First-principles data

With GFN1-xTB (tight binding), we obtain for InGaN2 in Cm (+3% uniaxial strain along [001]) an elastic strain energy of 5.711 meV/atom and a uniaxial stress σ (positive in tension) of 4.093 GPa. Calculations on GeSb in Fm-3m (+3% biaxial strain in the (001) plane, other dimensions held) with RPBE+SOC (remark: doubtful: it includes the strain energy of another functional's geometry) yield an elastic strain energy of 5.929 meV/atom. Calculations on beta-B2HfO5 (+2.25% shear, axes [001] and [010]) with PBE yield an elastic strain energy of 2.014 meV/atom and a stress in shear of 3.309 GPa. Calculations on SnGeSi4 in Imm2 (+1.5% biaxial strain in the (001) plane) with PET-MAD-S 1.6 (machine-learned potential) yield an elastic strain energy of 3.808 meV/atom and a half-trace of the in-plane stress tensor (compression negative) of 1.754 GPa. With PET-MAD-S 1.6 (machine-learned potential), we obtain for ThCr2Si2-type BaRu2As2 (ε_biax = -1.5% in the (001) plane) an elastic strain energy of 5.006 meV/atom and a half-trace of the in-plane stress tensor (compression negative) of -2.508 GPa. With PBEsol, we obtain for trigonal magnesium antimonide (ε_biax = -0.75% in the (0001) plane) an elastic strain energy of 0.941 meV/atom and a half-trace of the in-plane stress tensor (compression negative) of -0.791 GPa. Calculations on MnHgSe2 in Cm (ε = +3% along [001], all other strain components zero) with SevenNet-0+D3(BJ) (machine-learned potential) yield an elastic strain energy of 5.181 meV/atom and a uniaxial stress σ (positive in tension) of 2.086 GPa. Calculations on a two-dimensional (2D) nanosheet of Sn2SiGeSe8 (both in-plane lattice constants changed by +4.8%) with PW91 yield an elastic strain energy of 43.41 meV/atom and an avg. in-plane σ2D (tension > 0) of 3.278 N/m. Calculations on Cr3Si in Pm-3n (-3.6% biaxial strain in the (111) plane) with PET-OMAD-S (machine-learned potential) yield an elastic strain energy of 48.16 meV/atom and a half-trace of the in-plane stress tensor (compression negative) of -20.72 GPa. With LDA (VWN), we obtain for Mn2FeCo in P4/mmm (ε = +2% along [001], all other strain components zero) (remark: doubtful: it includes the strain energy of another functional's geometry) an elastic strain energy of 16.56 meV/atom. Calculations on Nb5N6 in P63/mcm (+3.6% uniaxial deformation along [11-20]) with PBEsol yield an elastic strain energy of 18.01 meV/atom and a uniaxial stress σ (positive in tension) of 14.64 GPa. With PBE, we obtain for gamma-brass (Cu5Zn8) (ε_biax = -1% in the (001) plane) an elastic strain energy of 1.842 meV/atom and a half-trace of the in-plane stress tensor (compression negative) of -1.950 GPa. With PET-MAD-S 1.6 (machine-learned potential), we obtain for Al2PSb in R3m (ε_biax = -0.8% in the (0001) plane) an elastic strain energy of 1.346 meV/atom and a half-trace of the in-plane stress tensor (compression negative) of -1.082 GPa. Calculations on TiF2Br2 in Cmmm (ε_biax = +2% in the (010) plane) with PBE+D3(BJ) yield an elastic strain energy of 7.438 meV/atom and a half-trace of the in-plane stress tensor (compression negative) of 2.684 GPa. With PET-OMat-S (machine-learned potential), we obtain for RuNiGa2 in P4/mmm (+4.5% shear, axes [100] and [001]) an elastic strain energy of 5.780 meV/atom and a stress in shear of 3.101 GPa. Calculations on Pb5Se3Te2 in C2/m (ε_biax = -0.8% in the (0001) plane) with PET-OMat-S (machine-learned potential) yield an elastic strain energy of 0.701 meV/atom and a half-trace of the in-plane stress tensor (compression negative) of -0.426 GPa. Calculations on TiPdZn2 in P4/mmm (ε_biax = +1.6% in the (100) plane) with MACE-MPA-0 (machine-learned potential) yield an elastic strain energy of 1.208 meV/atom and a half-trace of the in-plane stress tensor (compression negative) of 0.875 GPa. Calculations on Hf2TiNbN4 in Pmmm (ε_biax = +2% in the (100) plane) with PET-OMat-S (machine-learned potential) yield an elastic strain energy of 12.70 meV/atom and a half-trace of the in-plane stress tensor (compression negative) of 9.030 GPa. Calculations on KLaTi2O6 in Amm2 (ε_biax = +0.5% in the (001) plane) with PBEsol yield an elastic strain energy of 0.687 meV/atom and a half-trace of the in-plane stress tensor (compression negative) of 1.877 GPa. Calculations on GeSi3O8 in C2/m (ε_biax = -1% in the (100) plane) with PET-MAD-S 1.6 (machine-learned potential) yield an elastic strain energy of 2.786 meV/atom and a half-trace of the in-plane stress tensor (compression negative) of -5.562 GPa. Calculations on MgZn2O3 in Cm ((001)-plane biaxial strain: +1.5%, cell clamped out of plane) with rigid-ion Morse (force field) yield an elastic strain energy of 4.727 meV/atom and a half-trace of the in-plane stress tensor (compression negative) of 4.184 GPa. With MACE-MPA-0 (machine-learned potential), we obtain for Cu3Al5 in Pm (+2% uniaxial strain along [100], other dimensions held) an elastic strain energy of 2.462 meV/atom and a uniaxial stress σ (positive in tension) of 2.657 GPa. Calculations on SiGe in P3m1 (ε_biax = -0.8% in the (0001) plane) with GFN1-xTB (tight binding) yield an elastic strain energy of 1.568 meV/atom and a half-trace of the in-plane stress tensor (compression negative) of -1.366 GPa. Calculations on FePSe3 in R-3 (ε_biax = -2.4% in the (0001) plane) with PBE+D3(BJ) (remark: doubtful) yield an elastic strain energy of 9.724 meV/atom, a half-trace of the in-plane stress tensor (compression negative) of -3.884 GPa and an average DOS within approximately ±0.2 eV of the Fermi level of 0.391 states/eV per atom. Calculations on Mg2CdZn3O6 in Pmmm ((001)-plane biaxial strain: +1.6%, cell clamped out of plane) with PBEsol yield an elastic strain energy of 5.830 meV/atom and a half-trace of the in-plane stress tensor (compression negative) of 5.818 GPa. With PBEsol, we obtain for AuAg3In in R3m (+3% biaxial strain in the (0001) plane) (remark: doubtful) an elastic strain energy of 14.04 meV/atom. Calculations on 4H-silicon carbide (-3% uniaxial deformation along [0001]) with PBEsol yield an elastic strain energy of 16.26 meV/atom and a uniaxial stress σ (positive in tension) of -16.77 GPa. Calculations on La2TiFeO6 in R-3 (ε_biax = +2% in the (0001) plane) with SevenNet-l3i5 (machine-learned potential) yield an elastic strain energy of 7.845 meV/atom and a half-trace of the in-plane stress tensor (compression negative) of 4.952 GPa. Calculations on PtNi3 in Cmmm (+3% shear, axes [010] and [100]) with MACE-MPA-0 (machine-learned potential) yield an elastic strain energy of 4.402 meV/atom and a stress in shear of 3.818 GPa. Calculations on Li2TaNbO6 in R-3 (-2% biaxial strain in the (0001) plane) with PET-OMat-S (machine-learned potential) yield an elastic strain energy of 6.630 meV/atom and a half-trace of the in-plane stress tensor (compression negative) of -4.931 GPa. Calculations on Mg4GeSiO8 in P3m1 (ε_biax = +0.75% in the (10-10) plane) with SevenNet-l3i5 (machine-learned potential) yield an elastic strain energy of 0.925 meV/atom and a half-trace of the in-plane stress tensor (compression negative) of 1.770 GPa. Calculations on PtFeCo3Ni3 in P4mm (ε_biax = -0.5% in the (001) plane) with EAM (force field) yield an elastic strain energy of 0.226 meV/atom and a half-trace of the in-plane stress tensor (compression negative) of -0.649 GPa.